nitrided SiO2 on the polar faces of 4H-SiC, N atom (bonded to 1 H at 1.03 Å and 3 Si at 1.91 to 1.95 Å; bonded to the added H; 0.8 Å into the 4H-SiC from the interface at the C face (000-1) of 4H-SiC) at interstitial H (charge +1; 0.2 Å into the amorphous SiO2 from the interface at the C face (000-1) of 4H-SiC) in a stack | HSE06 hybrid DFT (remark: one small model of the interface) | intrinsic-atomic-orbital (IAO) charge of N (ground state) -0.86 e
H interstitial in amorphous In-Ta-O (In:Ta = 5:1), +1 charge, hydroxyl H on an O linked to In at 2.21, 2.22, 2.34 Å, next O at 2.0 Å from H | r2SCAN meta-GGA (remark: a learned potential made the glass; this method's wavenumbers just missed their lab check) | harmonic O-H stretch wavenumber 3609 cm-1 | O-H bond length 0.973 Å | Bader charge of H 0.59 e
Ta(CH3O)3(NH2)* → Ta(CH3O)2(NH2)* + CH3O* on the N-terminated ε-TaN(10-11) surface | r²SCAN+rVV10//rev-vdW-DF2 (remark: this method puts whole depositions too far uphill) | reaction energy (each species adsorbed separately) -0.25 eV
wurtzite aluminium nitride (P6_3mc, No. 186), Be–Sc complex (Be_Al–Sc_Al), charge +1, spin 1, about C1 symmetry, nucleus: N with 3 Al at 1.89 Å, with the most spin | PBEsol on HSE06 geometries (remark: not a gapped ground state in this method) | isotropic ¹⁴N hyperfine coupling a 7.70 MHz | axial ¹⁴N hyperfine coupling b (A∥ = a + 2b) 14.0 MHz | quadrupole coupling eQVzz/h of ¹⁴N 4.56 MHz | net spin on the atom (in its Voronoi cell) 0.608 electrons
germanium (Fd-3m, No. 227), ordered alloy with P on 1 of 16 Ge sites, Ge15P (R3m), uncharged cell, stretched in the [111] direction with all other strains free to relax | r2SCAN meta-GGA | transverse strain (perpendicular to the load and to [1-10], at 15% tensile strain) -1.9 % | transverse strain (perpendicular to the load and to [1-10], at 17.5% tensile strain) -2.1 % | transverse strain (perpendicular to the load and to [1-10], at 20% tensile strain) -2.2 %
intermetallic Mo3Al (Pm-3n, No. 223), W incorporated on the Mo sublattice (W_Mo) | PBEsol on r²SCAN geometries (remark: not checked against measurements) | solution energy (against bulk W and bulk Mo) 0.22 eV
bare TiN film surface, (100) orientation, reaction W(NtBu)2(NMe2)2 → W(NtBu)2(NMe2)* + NMe2* (dissociative adsorption), surface cell area 1.16 nm² | r²SCAN+rVV10 (remark: not checked against measurements) | adsorption energy before reaction (negative if bound) -3.33 eV | reaction energy (from the separated reactants to the product) -2.58 eV | reaction energy (from the separated reactants to the product, at the best site found) -3.46 eV
amorphous Ga-Zn oxide (Ga:Zn = 5:1), O atom (bonded to 3 Ga; 3.04 Å from the defect) at interstitial H (charge -1; as H on metal; nearest metals Zn at 1.6 Å, Ga at 1.7 Å, Ga at 3.0 Å, Ga at 3.1 Å and Ga at 3.6 Å) | HSE06 on r²SCAN geometries (remark: such values missed their lab check; a learned potential made the glass; usually not the lowest form at this charge) | quadrupole coupling C_Q of ¹⁷O 6.50 MHz
SiCl2CH3(ads) → SiClCH3(ads) + Cl(ads) on tetragonal MoSi2(110) (Mo/Si termination) | harmonic transition-state theory on r²SCAN+rVV10//rev-vdW-DF2 (remark: the same calculation in rev-vdW-DF2 missed its lab check on barriers) | log10 of the forward rate constant in s⁻¹ (200 °C) 12.6 | log10 of the forward rate constant in s⁻¹ (300 °C) 12.7 | log10 of the forward rate constant in s⁻¹ (400 °C) 12.8 | log10 of the backward rate constant in s⁻¹ (300 °C, per site at unit coverages) 9.1
α-cristobalite SiO2(101) with 4.9 single silanols per nm², band of the O-H stretch of OH bonded to Hf (2 modes per cell) at the reacting site before the step O-Hf(NEtMe)(OH)2* + H2O → O-Hf(OH)3* + HNEtMe (earlier: Hf(NEtMe)4 binds at O-H and loses NEtMe as HNEtMe, then H2O replaces the grafted group's NEtMe with OH, releasing HNEtMe (twice)), 1.6 nm² cell | r²SCAN+rVV10 | mean length of the stretching bonds 0.960 Å | Cartesian force constant between the bond's two atoms (along the bond) 50.6 eV/Å²
Al-doped Si3Ge (P-4m2, 0.521% of Si sites substituted, 1.9×10²⁰ cm⁻³), ordered alloy, periodic neutral dopants, site beside 2 Si and 2 Ge, undoped r2SCAN lattice, site symmetry mm2, no SOC | TASK on r²SCAN geometries (remark: the same calculation in HSE06 missed its lab check; another form is close in energy, and other methods may prefer it) | optical effective mass of the holes 0.293 m_e | unscreened plasma energy 0.941 eV
tantalum nitride (Ta4N3) (I4/mmm, No. 139), migration of the W interstitial, ordered-vacancy NaCl-type structure | RPBE on r²SCAN geometries (remark: not checked against measurements) | migration barrier (within the (001) plane) 2.24 eV | migration barrier (in all three dimensions) 2.46 eV | solution energy at the highest saddle (against bulk W) 10.97 eV
amorphous InGaZn4O7 capped with amorphous HfO2, O vacancy with added H (charge +3; 5.1 Å into the amorphous HfO2 from the interface; nearest its centre are H at 0.0 Å, O at 1.0 Å and O at 2.3 Å) in a stack | PBEsol on HSE06 geometries (remark: atoms' shifts narrowly missed their lab check; one small model of the interface; includes a wider rearrangement of the stack; atoms move off their sites; the passivant doesn't stay bonded at the defect; the defect has rebonded away from its first site) | initial-state O 1s binding-energy shift caused by the defect (one atom 1.0 Å from the defect's centre) 1.45 eV | initial-state O 1s binding-energy shift caused by the defect (one atom 2.3 Å from the defect's centre) 0.42 eV | initial-state O 1s binding-energy shift caused by the defect (one atom 2.4 Å from the defect's centre) 0.48 eV | initial-state O 1s binding-energy shift caused by the defect (one atom 2.5 Å from the defect's centre) 0.41 eV | initial-state Hf 4f binding-energy shift caused by the defect (one atom 2.6 Å from the defect's centre) 0.30 eV | initial-state Hf 4f binding-energy shift caused by the defect (one atom 2.7 Å from the defect's centre) 0.48 eV
Cl/Cu(110) at a coverage of 5.6 atoms/nm², recoil ejection of Cl from the surface, individual trajectory of chlorine recoiling perpendicularly outward from the very top of the slab, initial kinetic energy 4.052 eV, 2 Cl–Cu bonds to the surface, 0 K, 0.72 nm² cell | r²SCAN molecular dynamics | magnetic moment within the Cl's atomic spheres (at 13.05 fs) 0.00 μB | magnetic moment within the Cl's atomic spheres (at 24.71 fs) 0.00 μB | magnetic moment within the Cl's atomic spheres (at 42.17 fs) 0.00 μB | magnetic moment within the Cl's atomic spheres (at 64.97 fs) 0.00 μB | magnetic moment within the Cl's atomic spheres (at 87.19 fs) 0.41 μB
diantimony tritelluride, recoiling Te atom, tetradymite structure, PKA bonded to 6 Sb, 140-atom supercell at 0 K, r2SCAN+rVV10 lattice constants, recoil direction [0.66 -1 0.34 -0.02], 48° off the nearest bond direction, impact parameter 0.9 Å to the Te atom 4.2 Å ahead, single trajectory at a PKA energy of 15.7 eV | r2SCAN meta-GGA (remark: not checked against measurements) | energy stored in the relaxed damage 3.51 eV
bare Ru(0001) substrate, ordered monolayer of the phosphonic acid C18H39O3P (R-PO(OH)2 → RPO3H* + ½ H2, R = octadecyl), coverage 3.97 molecules nm⁻², 1 per surface cell | optB88-vdW on rev-vdW-DF2 geometries (remark: this kind of calculation missed its lab check; such changes were mostly too negative; noisy by about 0.05 eV) | change in work function on coating -2.52 eV
amorphous In-Ga oxide (In:Ga = 1:5), O atom (bonded to 3 Ga; 3.06 Å from the defect) at interstitial H (charge +1; as a hydroxyl; nearest metals Ga at 2.3 Å, Ga at 2.5 Å, In at 2.8 Å, Ga at 2.8 Å and In at 3.3 Å) | r2SCAN meta-GGA (remark: not checked against measurements; a learned potential made the glass; includes a lasting rearrangement of the glass; without the cell's charged background, about 0.2 eV higher per unit of positive charge; with the core hole its sign may differ) | initial-state O 1s binding-energy shift (relative to its element's mean in the defect-free film) 0.01 eV | initial-state O 1s binding-energy shift (relative to the same atom without the defect) -0.01 eV
180° DW on (010) in o-HfO2 (Pca21), 0% a-axis and +1.5% b-axis strain transverse to the polar axis, tetragonal pattern maintained, polar layers in registry | LDA on r²SCAN+rVV10 geometries (remark: not checked against measurements) | wall energy 402 mJ/m²
m-zirconium(IV) oxide, C incorporated on the O sublattice (C_O), at the O site with 3 Zr neighbors (average distance 2.09 Å), spin moment 0 μB in the +4 charge state and 1 μB in the +3 charge state | r²SCAN + one-dimensional multiphonon theory with HSE06 coupling (remark: it has rearranged away from the named sites; from an extrapolated curve; other routes probably dominate; such values missed their lab check badly, and real capture can be far faster) | direct multiphonon capture cross-section at 300 K (electron capture at charge +4) 4.8e-17 cm²
the reaction Ir(C2H4)2(acac)* → Ir(C2H4)2* + acac* on Ir(211) precovered with 7.7 CO per nm², 1.82 nm² cell, acac: acetylacetonate | harmonic transition-state theory on RPBE//rev-vdW-DF2 (remark: the barrier may be too high, as the path starts above the reactants' lowest state; DFT didn't follow the whole path; may be too fast, as any rise to the separated fragments isn't counted) | log10 of the reaction probability per collision from the gas (300 °C, if the layer doesn't block it) -41.2
reaction Co(iPr-dad)2* → Co(CH3CH(CH3)NCHCNCH(CH3)CH3)(iPr-dad)* + H* on Si-terminated CoSi2(111) precovered with 6.1 H per nm², 1.49 nm² cell, iPr-dad: 1,4-diisopropyl-1,4-diazabutadiene | harmonic transition-state theory on r²SCAN+rVV10//rev-vdW-DF2 (remark: the same calculation in rev-vdW-DF2 missed its lab check on clean surfaces' barriers; may be too fast, as any rise to the separated fragments isn't counted) | log10 of the forward rate constant in s⁻¹ (200 °C) -1.9 | log10 of the forward rate constant in s⁻¹ (300 °C) 0.7 | log10 of the forward rate constant in s⁻¹ (400 °C) 2.4
Ga on Si's site near the interface of SiO2 on the polar faces of Al0.25Ga0.75N, 1.2 Å into the amorphous SiO2 from interface 2, the N face, (000-1), of Al0.25Ga0.75N against SiO2, at a site bonded to 1 N + 3 O | HSE06 hybrid DFT (remark: one site in one model) | net spin moment (charge state +1) 0.00 μB | length of the Ga atom's shortest bond, to O (charge state +1) 1.760 Å | intrinsic atomic orbital (IAO) charge of the Ga atom (charge state +1) 1.13 e
Sb atom occupying an W site in amorphous WSi2, mean across local environments, one per site | PBEsol on r²SCAN geometries (remark: not checked against measurements; a learned potential made the glass; sites were chosen for an easy hop of the host's atom) | barrier to hop into a neighbouring W vacancy 0.80 eV
non-crystalline In–Ga–Zn oxide with [In]:[Ga]:[Zn] = 3:2:1, O atom (bonded to 2 In and 1 Ga; 2.75 Å from the defect) at an O vacancy (charge +2; the missing O was bonded to 1 In and 2 Ga; nearest metals Ga at 1.7 Å, In at 2.4 Å, Ga at 2.9 Å, Ga at 3.0 Å and In at 3.4 Å) | HSE06 on r²SCAN geometries (remark: such values missed their lab check; a learned potential made the glass; includes a lasting rearrangement of the glass; the sign means little, as η is near 1) | quadrupole coupling C_Q of ¹⁷O 3.17 MHz
an O vacancy with added H near the interface of amorphous HfO2 on amorphous Al2O3, 0.1 Å into the amorphous Al2O3 from interface 1 | HSE06 hybrid DFT (remark: one site in one model; a metastable level; the glass itself may hold the carrier; the passivant doesn't stay bonded at the defect; its depth differs with its charge; this method missed its lab check) | transition level above valence band of amorphous HfO2 (+3/+2) 4.88 eV
hexagonal lanthanum sesquioxide, Ni incorporated on the La sublattice (Ni_La), spin magnetic moments of 2 and 1 μB in charge states -1 and -2, respectively, metastable in charge state -1 | DD-r²SCAN (remark: it has rearranged away from the named sites) | mass-weighted displacement ΔQ between the charge states (-1/-2) 3.82 amu^½ Å | largest displacement of an atom between the charge states (-1/-2) 0.36 Å
zincblende GeSi, Co incorporated on the Si sublattice (Co_Si), ordered approximant, 1×10²⁶ neutral defects/m³, unpaired electrons per defect: 1 | HSE06 (partly with r²SCAN force constants) + T-matrix and Boltzmann transport (remark: the same calculation in r2SCAN missed its lab check; leaves out scattering by the defect's spin or reorientation; rough, as its electronic state depends on the k-points; the real, disordered material conducts heat much less well) | mean phonon-defect scattering rate from the mass change alone (0.5 THz) 0.0017 ns⁻¹ | mean phonon-defect scattering rate from the mass change alone (1 THz) 0.030 ns⁻¹ | mean phonon-defect scattering rate from the mass change alone (1.5 THz) 0.19 ns⁻¹ | mean phonon-defect scattering rate from the mass change alone (2 THz) 0.92 ns⁻¹ | mean phonon-defect scattering rate from the mass change alone (3 THz) 11 ns⁻¹ | mean phonon-defect scattering rate from the mass change alone (4 THz) 6.5 ns⁻¹
Pca2₁ Hf0.5Zr0.5O2 with Al on 6.25% and P on 6.25% of the cation sites, zero stress, one Hf14Zr14Al2P2O64 special quasirandom structure (SQS) | r²SCAN+rVV10 (remark: not checked against measurements) | calculated band gap (counting any defect levels) 4.3 eV
bixbyite diindium trioxide (Ia-3, No. 206), Ge–Zn complex (Ge_In–Zn_In), charge +1, spin 1/2, on the In site with 6 O at a mean 2.18 Å and the In site with 6 O at a mean 2.19 Å, about C1 symmetry, nucleus: In with 6 O at 2.11 to 2.43 Å, 2.43 Å from the atom with the most spin | HSE06 hybrid DFT (remark: a lower, rearranged state exists; the isotropic part lacks core polarization) | isotropic ¹¹⁵In hyperfine coupling a -212 MHz | axial ¹¹⁵In hyperfine coupling b (A∥ = a + 2b) 2.47 MHz
gaseous AsMe2Ph, name: dimethyl(phenyl)arsine | binary-encounter-Bethe (BEB) theory on Hartree-Fock orbitals with an ωB97M-V threshold (remark: not checked against measurements) | electron-impact ionization rate coefficient (Maxwellian electrons, kT = 2 eV) 9.5e-16 m³/s | electron-impact ionization rate coefficient (Maxwellian electrons, kT = 3 eV) 6.3e-15 m³/s
Si(100)-2×1 with the dangling bond of every dimer atom saturated by one Cl, etch step (*Si)2(*SiCl)SiCl + CF3(g) → (*Si)(*SiCl)SiCl(CF3) + *Si• (CF3• breaking the Si-Si back bond), 1.18 nm² supercell | r²SCAN+rVV10 (remark: its k-points omit Γ, so the gap may be too wide) | highest occupied level of the slab (before the step, relative to vacuum) -6.21 eV | lowest unoccupied level of the slab (before the step, relative to vacuum) -4.71 eV
NH2* + O* → NH* + OH* at the Si-terminated (021) facet of ZrSi2, Miller indices referred to axes c < a < b | optB88-vdW//rev-vdW-DF2 (remark: not checked against measurements) | reaction energy (each species adsorbed separately) 0.55 eV